DFT results

Compound & Symmetry & Functional & net magnetization [Bohr magnetons per atom] \\
\hline
BaGd$_2$O$_4$ & Cmcm & DFT (PBE) & 0.00 \\